First-principles data

Compound & Symmetry & System & Theory & Remark & Drop in κ_lat at room temperature [%] & Additional thermal resistivity at room temperature [m K/kW] \\
\hline
zinc blende SiC & - & silicon-site chromium (Cr_Si), defects of charge +2 at 1 × 10²⁰ cm⁻³, no scattering by free electrons or holes & HSE06 (partly with r2SCAN force constants) + T-matrix and Boltzmann transport & the same calculation in r2SCAN missed its lab check on dopants that give free carriers; the defect's scattering is probably a little low; may not be converged in the phonon mesh; from a small supercell, whose images affect the defect strongly & 46 & 1.6 \\
wurtzite AlN & - & interstitial hydrogen (H_i), charge state +1, free-carrier scattering neglected, defect concentration 1 × 10²⁰ cm⁻³, directionally averaged & r2SCAN + T-matrix and Boltzmann transport & this method missed its lab check on dopants that give free carriers; the defect's scattering is probably a little low; rough, as an atom is too loosely held to be harmonic & 61 & 4.5 \\
wurtzite GaN & - & gallium-site silicon (Si_Ga), charge state +1, free-carrier scattering neglected, defect concentration 1 × 10²⁰ cm⁻³, directionally averaged & PBEsol (partly with r2SCAN force constants) + T-matrix and Boltzmann transport & the same calculation in r2SCAN missed its lab check on dopants that give free carriers; the defect's scattering is probably a little low & 31 & 2.0 \\
corundum-type Ga2O3 & - & gallium-site zirconium (Zr_Ga), charge state +1, free-carrier scattering neglected, defect concentration 1 × 10²⁰ cm⁻³, directionally averaged & r2SCAN + T-matrix and Boltzmann transport & this method missed its lab check on dopants that give free carriers; the defect's scattering is probably a little low & 7.6 & 5.0 \\
zinc-blende AlAs & F-43m & B on As's site, charge -2, no free-carrier scattering, 1e20 defects/cm³ & r2SCAN + T-matrix and Boltzmann transport & this method missed its lab check on dopants that give free carriers; the defect's scattering is probably a little low & 49 & 9.7 \\
rhombohedral ZnInGaO4 & R3m, rhombohedral & indium-site zirconium (Zr_In), orientationally averaged, ordered configuration, 1×10²⁰ cm⁻³ defects in the +1 charge state, without scattering by free carriers & HSE06 (partly with r2SCAN force constants) + T-matrix and Boltzmann transport & the same calculation in r2SCAN missed its lab check on dopants that give free carriers; the defect's scattering is probably a little low; the change in the bonds probably reaches beyond the atoms calculated; the real, disordered material conducts heat much less well; probably a little high, from the phonon mesh & 7.4 & 3.1 \\
zinc-blende GaP & F-43m & interstitial Cu, charge +1, no free-carrier scattering, 1e20 defects/cm³ & r2SCAN + T-matrix and Boltzmann transport & this method missed its lab check on dopants that give free carriers; the defect's scattering is probably a little low; may not be converged in the phonon mesh & 66 & 18 \\
cubic BN & - & boron-site arsenic (As_B), neutral, defect concentration 1 × 10²⁰ cm⁻³ & PBEsol (partly with r2SCAN force constants) + T-matrix and Boltzmann transport & the same calculation in r2SCAN missed its lab check; from a small supercell, whose images affect the defect strongly & 69 & 2.6 \\
cubic C & Fd-3m, cubic & molybdenum at a substitutional site (Mo_C), net charge +1, 1 unpaired e⁻, 1E20 defects/cc, free-carrier scattering omitted & r2SCAN + T-matrix and Boltzmann transport & this method missed its lab check on dopants that give free carriers; leaves out scattering by the defect's spin or reorientation; rough, as its electronic state depends on the k-points & 85 & 2.4 \\
zinc blende AlP & - & phosphorus-site boron (B_P), defects of charge -2 at 1 × 10²⁰ cm⁻³, no scattering by free electrons or holes & r2SCAN + T-matrix and Boltzmann transport & this method missed its lab check on dopants that give free carriers; the defect's scattering is probably a little low & 23 & 2.8 \\
c-Si & - & copper at a substitutional site (Cu_Si), defects of charge -1 at 1 × 10²⁰ cm⁻³, no scattering by free electrons or holes & r2SCAN + T-matrix and Boltzmann transport & this method missed its lab check on dopants that give free carriers; rough, as its electronic state depends on the k-points; sensitive to a small gap between the defect's levels & 67 & 13 \\
corundum (Al2O3) & - & oxygen-site carbon (C_O), charge state -1, 1 unpaired electron, free-carrier scattering neglected, defect concentration 1×10²⁰ cm⁻³, directionally averaged & r2SCAN + T-matrix and Boltzmann transport & this method missed its lab check on dopants that give free carriers; the defect's scattering is probably a little low; leaves out scattering by the defect's spin or reorientation & 7.0 & 1.9 \\
α-BeO & - & interstitial hydrogen (H_i), charge state +1, free-carrier scattering neglected, defect concentration 1 × 10²⁰ cm⁻³, directionally averaged & HSE06 (partly with r2SCAN force constants) + T-matrix and Boltzmann transport & the same calculation in r2SCAN missed its lab check on dopants that give free carriers; the defect's scattering is probably a little low; rough, as an atom is too loosely held to be harmonic & 53 & 3.0 \\
periclase (MgO) & - & oxygen-site carbon (C_O), charge q = 0, 2S = 2, n_def = 1×10²⁰ cm⁻³ & HSE06 (partly with r2SCAN force constants) + T-matrix and Boltzmann transport & the same calculation in r2SCAN missed its lab check; leaves out scattering by the defect's spin or reorientation; the change in the bonds probably reaches beyond the atoms calculated & 16 & 3.5 \\
zinc-blende BP & F-43m & Cr on B's site, charge +1, 2 unpaired electrons, no free-carrier scattering, 1e20 defects/cm³ & r2SCAN + T-matrix and Boltzmann transport & this method missed its lab check on dopants that give free carriers; leaves out scattering by the defect's spin or reorientation & 68 & 4.6 \\
c-In2O3 & - & indium-site copper (Cu_In), In position of site symmetry S6, defect charge +2, defect density 1E20/cm³, electron-phonon scattering not included & PBEsol (partly with r2SCAN force constants) + T-matrix and Boltzmann transport & the same calculation in r2SCAN missed its lab check on dopants that give free carriers; the defect's scattering is probably a little low; sensitive to a small gap between the defect's levels & 9.9 & 8.6 \\
diamond-cubic Ge & Fd-3m & S on Ge's site, neutral, 1e20 defects/cm³ & HSE06 (partly with r2SCAN force constants) + T-matrix and Boltzmann transport & the same calculation in r2SCAN missed its lab check; rough, as its electronic state depends on the k-points; the force constants are rough & 48 & 14 \\
m-HfO2 & - & oxygen-site carbon (C_O), threefold-coordinated O site, charge state +4, C relaxed off-site into an interstitial–vacancy-like configuration, free-carrier scattering neglected, defect concentration 1×10²⁰ cm⁻³, directionally averaged & r2SCAN + T-matrix and Boltzmann transport & this method missed its lab check on dopants that give free carriers; the defect's scattering is probably a little low; the host's anharmonic force constants fit less well than usual & 31 & 34 \\
rutile SnO2 & P42/mnm & P on Sn's site, charge +1, no free-carrier scattering, 1e20 defects/cm³, averaged over directions & r2SCAN + T-matrix and Boltzmann transport & this method missed its lab check on dopants that give free carriers; the defect's scattering is probably a little low & 24 & 6.6 \\
zinc blende GaSb & F-43m, cubic & antimony-site germanium (Ge_Sb), defects of charge -1 at 1 × 10²⁰ cm⁻³, no scattering by free electrons or holes & HSE06 (partly with r2SCAN force constants) + T-matrix and Boltzmann transport & the same calculation in r2SCAN missed its lab check on dopants that give free carriers; the defect's scattering is probably a little low & 14 & 3.8 \\
zinc-blende InP & F-43m & vacancy on P's site, charge +1, no free-carrier scattering, 1e20 defects/cm³ & HSE06 (partly with r2SCAN force constants) + T-matrix and Boltzmann transport & the same calculation in r2SCAN missed its lab check on dopants that give free carriers; the defect's scattering is probably a little low; a lower structure may have been missed; this charge state may not be the stable one & 79 & 51 \\
zinc blende InAs & - & interstitial silicon (Si_i), defects of charge +2 at 1 × 10²⁰ cm⁻³, no scattering by free electrons or holes & r2SCAN + T-matrix and Boltzmann transport & this method missed its lab check on dopants that give free carriers; the defect's scattering is probably a little low; the host's gap nearly or wholly closes in this functional & 36 & 23 \\
wurtzite InN & P6_3mc, hexagonal & indium-site aluminum (Al_In), neutral defects, 1 × 10²⁰ cm⁻³, directionally averaged & r2SCAN + T-matrix and Boltzmann transport & this method missed its lab check & 45 & 6.9 \\
cubic GaAs & - & gallium-site bismuth (Bi_Ga), neutral, defect concentration 1 × 10²⁰ cm⁻³ & PBEsol (partly with r2SCAN force constants) + T-matrix and Boltzmann transport & the same calculation in r2SCAN missed its lab check; from a small supercell, whose images affect the defect strongly & 54 & 33 \\
zinc-blende GeSi & F-43m & interstitial Mg, ordered model, charge +2, no free-carrier scattering, 1e20 defects/cm³ & PBEsol (partly with r2SCAN force constants) + T-matrix and Boltzmann transport & the same calculation in r2SCAN missed its lab check on dopants that give free carriers; the real, disordered material conducts heat much less well & 32 & 4.3 \\
monoclinic ZrO2 & P2_1/c, monoclinic & zirconium-site zinc (Zn_Zr), charge state -2, free-carrier scattering neglected, defect concentration 1 × 10²⁰ cm⁻³, directionally averaged & r2SCAN + T-matrix and Boltzmann transport & this method missed its lab check on dopants that give free carriers; the defect's scattering is probably a little low; the host's anharmonic force constants fit less well than usual & 21 & 24 \\